Computed values

titanium niobium nitride (TiNbN<sub>2</sub>) (space group P-6m2) by AM05 → E<sub>f</sub> -1.39 eV/atom
gallium aluminum oxide (GaAlO<sub>3</sub>) (space group R3m) by r²SCAN+D3(BJ) → effective mass of electrons 0.34 m0